Computed values

At the rev-vdW-DF2 level, the surface reaction cyclo[CH₂CH₂CH₂CH₂CH](ads) → cyclo[CH₂CH₂CH₂CHCH](ads) + H(ads) on Ir(211) shows a C-H separation at the saddle point for the dissociating bond of 1.40 angstrom, an imaginary frequency of the transition state (magnitude, rigid slab) of 541 cm⁻¹, a net charge on the adsorbate at the saddle point (Bader partitioning) of 0.01 e and a ZPE difference between transition state and initial state of -0.06 eV.

At the rev-vdW-DF2 level, the reaction Mo(acac)* → Mo(CH3C(O)CHC(CH2)O)* + H* on Mo(111) (acac: acetylacetonate) shows a C-H separation at the saddle point for the dissociating bond of 1.51 angstrom, an imaginary frequency of the transition state (magnitude, rigid slab) of 817 cm⁻¹, a net charge on the adsorbate at the saddle point (Bader partitioning) of -1.23 e and a ZPE difference between transition state and initial state of -0.15 eV.

According to rev-vdW-DF2, cyclo[C(C(C)(CH₃))CCC(CH)CHCH]_ad + O_ad → cyclo[C(C(C)(CH₃))CCC(C)CHCH]_ad + OH_ad on the (0001) surface of Ru has a C-H separation at the saddle point for the dissociating bond of 1.50 angstrom, a r(H···O) of the newly forming bond in the transition structure of 1.25 angstrom, an imaginary frequency of the transition state (magnitude, rigid slab) of 1562 cm⁻¹, a net charge on the adsorbate at the saddle point (Bader partitioning) of -1.89 e and a ZPE difference between transition state and initial state of -0.15 eV.

At the rev-vdW-DF2 level, the loss of one H atom from adsorbed CH₂ to the Rh(111) surface, leaving CH* and H* shows a C-H separation at the saddle point for the dissociating bond of 1.44 angstrom, an imaginary frequency of the transition state (magnitude, rigid slab) of 595 cm⁻¹, a net charge on the adsorbate at the saddle point (Bader partitioning) of -0.25 e and a ZPE difference between transition state and initial state of -0.06 eV.

At the rev-vdW-DF2 level, CH₃CH₂CH₂CH₂(ads) → CH₃CH₂CH₂CH(ads) + H(ads) on IrAl(110) with mixed Al/Ir termination shows a C-H separation at the saddle point for the dissociating bond of 1.58 angstrom, an imaginary frequency of the transition state (magnitude, rigid slab) of 673 cm⁻¹, a net charge on the adsorbate at the saddle point (Bader partitioning) of -0.21 e and a ZPE difference between transition state and initial state of -0.11 eV.

According to rev-vdW-DF2, CHCHCHC(ads) → CCHCHC(ads) + H(ads) on TiN(100) with mixed N/Ti termination has a C-H separation at the saddle point for the dissociating bond of 1.76 angstrom, an imaginary frequency of the transition state (magnitude, rigid slab) of 703 cm⁻¹, a net charge on the adsorbate at the saddle point (Bader partitioning) of -0.71 e and a ZPE difference between transition state and initial state of -0.15 eV.

According to rev-vdW-DF2, H elimination from cyclo[CH₂CH₂CH₂CHCHCH]* on W(110) to give chd* + H* (chd: 1,3-cyclohexadiene) has a C-H separation at the saddle point for the dissociating bond of 1.49 angstrom, an imaginary frequency of the transition state (magnitude, rigid slab) of 907 cm⁻¹, a net charge on the adsorbate at the saddle point (Bader partitioning) of -1.02 e and a ZPE difference between transition state and initial state of -0.12 eV.

At the rev-vdW-DF2 level, the reaction CH3CH2CH2* → CH3CH2CH* + H* on Si-terminated C54-TiSi2(111) shows a C-H separation at the saddle point for the dissociating bond of 1.72 angstrom, an imaginary frequency of the transition state (magnitude, rigid slab) of 831 cm⁻¹, a net charge on the adsorbate at the saddle point (Bader partitioning) of -1.16 e and a ZPE difference between transition state and initial state of -0.15 eV.

According to rev-vdW-DF2, the reaction C2H5* → CH3CH* + H* on Ni/Si-terminated NiSi(010) (axes b < a < c) has a C-H separation at the saddle point for the dissociating bond of 1.87 angstrom, an imaginary frequency of the transition state (magnitude, rigid slab) of 765 cm⁻¹, a net charge on the adsorbate at the saddle point (Bader partitioning) of -1.14 e and a ZPE difference between transition state and initial state of -0.18 eV.

According to rev-vdW-DF2, the reaction CH3NCH2* → CH3NCH* + H* on Al/Rh-terminated RhAl(110) has a C-H separation at the saddle point for the dissociating bond of 1.54 angstrom, an imaginary frequency of the transition state (magnitude, rigid slab) of 716 cm⁻¹, a net charge on the adsorbate at the saddle point (Bader partitioning) of -0.67 e and a ZPE difference between transition state and initial state of -0.13 eV.

According to rev-vdW-DF2, the reaction CH₂NH₂(a) → CHNH₂(a) + H(a) on Al-terminated γ-TiAl(110) has a C-H separation at the saddle point for the dissociating bond of 1.62 angstrom, an imaginary frequency of the transition state (magnitude, rigid slab) of 1074 cm⁻¹, a net charge on the adsorbate at the saddle point (Bader partitioning) of -1.61 e and a ZPE difference between transition state and initial state of -0.18 eV.

At the rev-vdW-DF2 level, the reaction Ni(CH2CHCH2)(Cp)* → Ni(cyclo[CCHCHCHCH])(CH2CHCH2)* + H* on Ni-terminated δ-Ni2Si(100) (axes b < a < c) (remark: close to its periodic image, so may depend on the cell's size; the barrier may be too low, as DFT didn't follow the whole path) shows a C-H separation at the saddle point for the dissociating bond of 1.90 angstrom, an imaginary frequency of the transition state (magnitude, rigid slab) of 445 cm⁻¹, a net charge on the adsorbate at the saddle point (Bader partitioning) of -0.73 e and a ZPE difference between transition state and initial state of -0.16 eV.

According to rev-vdW-DF2, the reaction CHCHCHCHCCHC* → CCHCHCHCCHC* + H* on Ni(111) has a C-H separation at the saddle point for the dissociating bond of 1.70 angstrom, an imaginary frequency of the transition state (magnitude, rigid slab) of 788 cm⁻¹, a net charge on the adsorbate at the saddle point (Bader partitioning) of -1.17 e and a ZPE difference between transition state and initial state of -0.11 eV.

At the rev-vdW-DF2 level, *CH₂OH → *CHOH + *H on theta-CuAl₂(001) (Al-terminated) shows a C-H separation at the saddle point for the dissociating bond of 1.62 angstrom, an imaginary frequency of the transition state (magnitude, rigid slab) of 1128 cm⁻¹, a net charge on the adsorbate at the saddle point (Bader partitioning) of -1.54 e and a ZPE difference between transition state and initial state of -0.17 eV.

At the rev-vdW-DF2 level, the step c-[CCHCHCHCHCH](ad) → c-[CCCHCHCHCH](ad) + H(ad) on the Si-terminated (112) facet of tetragonal-phase WSi₂ shows a C-H separation at the saddle point for the dissociating bond of 1.64 angstrom, an imaginary frequency of the transition state (magnitude, rigid slab) of 404 cm⁻¹, a net charge on the adsorbate at the saddle point (Bader partitioning) of -1.27 e and a ZPE difference between transition state and initial state of -0.19 eV.

According to rev-vdW-DF2, the reaction TiCpCl3* → Ti(cyclo[CCHCHCHCH])Cl3* + H* on Al-terminated Al3Ti(110) has a C-H separation at the saddle point for the dissociating bond of 1.52 angstrom, an imaginary frequency of the transition state (magnitude, rigid slab) of 984 cm⁻¹, a net charge on the adsorbate at the saddle point (Bader partitioning) of -2.10 e and a ZPE difference between transition state and initial state of -0.22 eV.

According to rev-vdW-DF2, the CH₃C(O)O* + O* → CH₂C(O)O* + OH* step on the (0001) surface of Co has a C-H separation at the saddle point for the dissociating bond of 1.71 angstrom, a r(H···O) of the newly forming bond in the transition structure of 1.07 angstrom, an imaginary frequency of the transition state (magnitude, rigid slab) of 137 cm⁻¹, a net charge on the adsorbate at the saddle point (Bader partitioning) of -1.65 e and a ZPE difference between transition state and initial state of -0.11 eV.